r2SCAN + spin-orbit coupling gives electrons in K2C2O4·H2O [C2/c] (remark: The electrons are so heavy that they may hop rather than move in bands, which the calculation assumes) a highest power factor over relaxation time (600 K) of 11 ×10¹⁰ W/(m K² s). HSE06 + spin-orbit coupling gives electron transport in nevskite (BiSe) a highest power factor over relaxation time (300 K) of 5.7 ×10¹⁰ W/(m K² s), a highest power factor over relaxation time (600 K) of 16 ×10¹⁰ W/(m K² s) and a highest power factor over relaxation time (900 K) of 24 ×10¹⁰ W/(m K² s). HSE06 + spin-orbit coupling gives holes in HfB2O5 [P21/c] a highest power factor over relaxation time (300 K) of 15 ×10¹⁰ W/(m K² s), a highest power factor over relaxation time (600 K) of 20 ×10¹⁰ W/(m K² s) and a highest power factor over relaxation time (900 K) of 20 ×10¹⁰ W/(m K² s). r2SCAN + spin-orbit coupling gives holes in Ba2AgSi3 [Fddd] (remark: The undoped crystal's own electrons and holes change the coefficient by 10 μV/K or more up to 10¹⁹ per cm³ at 300 K, up to 10²⁰ at 600 K and up to 10²¹ at 900 K, and the second set's often at heavier doping and lower temperature too. Those values, of which some even have their sign reversed, hang on the gap, and on giving electrons and holes the same relaxation time. r2SCAN usually makes a gap too narrow) a highest power factor over relaxation time (900 K) of 13 ×10¹⁰ W/(m K² s).